DFT results

When aqueous-phase [Ga(C2H4NO2)3] (octahedral, singlet, ligand bound by 3 amine N and 3 carboxyl O; ligand, in any protonation state: glycinate) is calculated with ωB97M-V/SMD//B3LYP-D4 with no outer waters, the smallest Wiberg bond index for carboxy O atoms bound to Ga is 0.42, the largest gallium–carboxyl oxygen Wiberg bond order is 0.43, the lowest Wiberg bond order from gallium to the ligand's amine N is 0.40 and the greatest Ga–amino N bond order (Wiberg) to the ligand is 0.41.